When RuPt3Ni4Si8 (space group Pm) is calculated with PBEsol, the mean distance between the ruthenium site and the 10 closest atoms is 2.586 angstrom. We ran PBEsol on RuPtNi6Si8 (space group Pm) and found that its mean distance between the ruthenium site and the 10 closest atoms is 2.547 angstrom.